Simulation summary

Y3Ru2Al9 in No. 71; BEEF-vdW; electronic DOS in a window of about ±0.4 eV centered on the Fermi energy 0.418 states/eV per atom
Ca2HfZrSb4 in No. 10; vdW-DF-cx; electronic DOS in a window of about ±0.4 eV centered on the Fermi energy 0.276 states/eV per atom
Pt2CuAl in No. 47; HSEsol; electronic DOS in a window of about ±0.4 eV centered on the Fermi energy 0.173 states/eV per atom; G_Hill 84.88 GPa; Young's modulus (Voigt–Reuss–Hill average) 226.2 GPa; Poisson's ratio (Hill) 0.333; longitudinal sound velocity vl (polycrystalline) 4.774 km s⁻¹; transverse acoustic velocity vT in polycrystalline form 2.391 km s⁻¹
La6CN2O3 in C2/m, F substituting for O (site 1 of 2), 16.7% F; HISS; electronic DOS in a window of about ±0.4 eV centered on the Fermi energy 0.233 states/eV per atom
BaMnRhAs2 in I-4m2; r2SCAN meta-GGA; electronic DOS in a window of about ±0.4 eV centered on the Fermi energy 0.578 states/eV per atom; spin polarization around the Fermi energy 32.26 %; maximum spin magnetic moment on a single atom 3.395 μ_B
AgCu2O4 in No. 15, Pt_Cu, substituted fraction x = 1/8; HSE06 hybrid DFT; electronic DOS in a window of about ±0.4 eV centered on the Fermi energy 0.187 states/eV per atom
NbWS2Se2 in No. 8, P_S (site 3 of 4), substituted fraction x = 1/8; r2SCAN meta-GGA; electronic DOS in a window of about ±0.4 eV centered on the Fermi energy 0.406 states/eV per atom
pyrite-type RuO2, Cr_Ru, substituted fraction x = 1/8; MS2; electronic DOS in a window of about ±0.4 eV centered on the Fermi energy 0.484 states/eV per atom; spin polarization around the Fermi energy -4.98 %; total spin moment per cell 1.982 μ_B; maximum spin magnetic moment on a single atom 2.571 μ_B
Ti2Hf2MoC5 in No. 166, V_C^× (next to 3 Hf and 3 Mo), 40-atom supercell; GGA-PBEsol; electronic DOS in a window of about ±0.4 eV centered on the Fermi energy 0.242 states/eV per atom
HfFeB4 in No. 65, Fe_B^× (site 1 of 3), 24-atom supercell; HSEsol; electronic DOS in a window of about ±0.4 eV centered on the Fermi energy 0.206 states/eV per atom
L12 Ni3Sn, Ag_Ni, substituted fraction x = 1/24; rMS-RPBEl; electronic DOS in a window of about ±0.4 eV centered on the Fermi energy 0.670 states/eV per atom
Ga6Al2N5As3 in No. 1; SOGGA; electronic DOS in a window of about ±0.4 eV centered on the Fermi energy 0.060 states/eV per atom
SrRhPdP2 in No. 119, Zn_Pd, substituted fraction x = 1/5; GGA-PBEsol; electronic DOS in a window of about ±0.4 eV centered on the Fermi energy 0.563 states/eV per atom
Mn2Pt6Ni in Fmmm; HSEsol (remark: not the ground state); electronic DOS in a window of about ±0.4 eV centered on the Fermi energy 0.395 states/eV per atom; spin polarization around the Fermi energy 0.82 %; maximum spin magnetic moment on a single atom 4.148 μ_B
Co2AgAl in No. 187; r2SCAN meta-GGA; electronic DOS in a window of about ±0.4 eV centered on the Fermi energy 0.581 states/eV per atom; spin polarization around the Fermi energy -38.66 %
Ti2OF5 in No. 44, N_O, substituted fraction x = 1/4; GGA-PBEsol; electronic DOS in a window of about ±0.4 eV centered on the Fermi energy 0.380 states/eV per atom; spin polarization around the Fermi energy 51.71 %; total spin moment per cell 2.956 μ_B; maximum spin magnetic moment on a single atom 0.344 μ_B
eta-Nb3Cr3C, Sc_Nb, substituted fraction x = 1/12; BEEF-vdW; electronic DOS in a window of about ±0.4 eV centered on the Fermi energy 0.841 states/eV per atom
Rb2WClBr5 in No. 107, V_W^×, 36-atom supercell; HSE06 hybrid DFT (remark: doubtful: a missing or small moment may come from starting with too little spin, or none); electronic DOS in a window of about ±0.4 eV centered on the Fermi energy 0.423 states/eV per atom
La3CoBi in No. 166, In_Bi, substituted fraction x = 1/7; GGA-PBEsol; electronic DOS in a window of about ±0.4 eV centered on the Fermi energy 0.861 states/eV per atom
Nb3Te in Pm-3n, Li substituting for Nb, 16.7% Li; HSE06 hybrid DFT; electronic DOS in a window of about ±0.4 eV centered on the Fermi energy 0.498 states/eV per atom
Mg3Rh3Ge in No. 166; r2SCAN meta-GGA; electronic DOS in a window of about ±0.4 eV centered on the Fermi energy 0.203 states/eV per atom
CaPd3Si2 in No. 44; GGA-PBEsol; electronic DOS in a window of about ±0.4 eV centered on the Fermi energy 0.368 states/eV per atom
La3Ga4Cl in No. 140, Se_Cl, substituted fraction x = 1/4; r2SCAN+rVV10; electronic DOS in a window of about ±0.4 eV centered on the Fermi energy 0.329 states/eV per atom
Pd2MnTe4 in No. 141, Sb_Te, substituted fraction x = 1/16; DFT-LDA; electronic DOS in a window of about ±0.4 eV centered on the Fermi energy 0.647 states/eV per atom; spin polarization around the Fermi energy -14.66 %; total spin moment per cell 8.663 μ_B; maximum spin magnetic moment on a single atom 2.612 μ_B